Computed values

* second transition state in the aqueous cleavage of the W-O bond of WO2(OH)-OWO2OH (a cluster model of WO3) by NH2OH (by its O), 3 further explicit waters, etchant at 1 mol/L, a path on which the metal first binds the new group; at this point: W-O breaks: ωB97M-V/SMD//B3LYP-D4 IAO charge on the central W atom 2.09 e, IAO atomic charge on the departing O atom -0.73 e